DFT results

| Formula | Space group | System | Theory | Remark | Result |
|---|---|---|---|---|---|
| RhAl$_{6}$Ge$_{2}$ | #189 | - | PET-OMAD-S (machine-learned potential) | - | lowest ω$_{opt}$(Γ) (< 0 if imaginary) 102.8 cm^-1 |
| Mg5CdHfO8 | Immm | - | MACE-MPA-0 (machine-learned potential) | - | bulk modulus 121 GPa |
| LiSr$_{2}$AuO$_{4}$ | #123 | - | PET-OMat-S+D3(BJ) (machine-learned potential) | - | lowest ω$_{opt}$(Γ) (< 0 if imaginary) 102.7 cm^-1; average κ$_{L}$ at 300 K 5.708 W m-1 K-1; lattice contribution to the thermal conductivity normal to the c axis at 300 K 5.705 W m-1 K-1; lattice thermal conductivity in the c direction at 300 K 5.716 W m-1 K-1; mean κ$_{lat}$ of the monoisotopic crystal at T = 300 K 5.746 W m-1 K-1 |
| MgBeSn2P2As2 | P1 | - | LAK | - | mean atomic volume 24.2 Å³ per atom |
| Pb$_{3}$SnS$_{4}$ | #123 | - | vdW-DF | - | ΔE$_{f}$ -0.74 eV/atom |
| K2NiF4-type Ba$_{2}$RuO$_{4}$ | #139 | - | SevenNet-l3i5 (machine-learned potential) | without LO-TO splitting | ω$_{max}$(Γ) 428 cm^-1 |
| ScNiCuZn | #216 | - | DFT-r2SCAN | - | electron-phonon coupling constant λ 0.599; conduction-electron mean free path at 300 K 4.092 nm |
| BeZnSTe | #160 | +1.6% axial strain in the [0001] direction | DFT-r2SCAN | - | unit-cell edge length a 3.890 Å; c-axis lattice parameter 19.71 Å; ρ$_{calc}$ 4.514 g/cc; average nearest-neighbour interatomic distance 2.357 Å; distance from tellurium to the closest atom in its first coordination shell 2.458 Å; d$_{max}$ from Te to its first coordination shell 2.544 Å |
| MoPt$_{2}$Cu | #47 | - | DFT-r2SCAN | - | DOS near E$_{F}$ (about ±0.2 eV) 0.703 states/eV per atom; mean carrier speed at the Fermi energy 4.651 10⁵ m/s; directionally averaged bare plasma frequency 6.024 eV; mean ρ$_{0}$ × λ over crystal directions 8.073 10⁻¹⁶ Ω m² |
| KRbAl$_{2}$S$_{4}$ | #6 | - | DFT (LDA) | - | mean atomic volume 27.6 Å³ per atom |
| Cd4Zn2Se2Te3S | P1 | +2% biaxial strain in the (100) plane, other dimensions held | DFT-PBEsol | without LO-TO splitting | ω$_{max}$(Γ) 262 cm^-1 |
| BaSrLi | #107 | - | HISS | doubtful | mean carrier speed at the Fermi energy 3.608 10⁵ m/s |